DFT results

| Compound | Space group | Case | Functional | Onset of strong absorption (10 per μm) [eV] | Reflectance at 589 nm [%] | Refractive index at 589 nm | Extinction coefficient at 589 nm | Refractive index at 193 nm | Extinction coefficient at 193 nm |
|---|---|---|---|---|---|---|---|---|---|
| RbKO2 | #39 | (1,1) superlattice | DFT-PBEsol | 3.285 | 8.190 | 1.802 | 0.000 | 1.854 | 0.385 |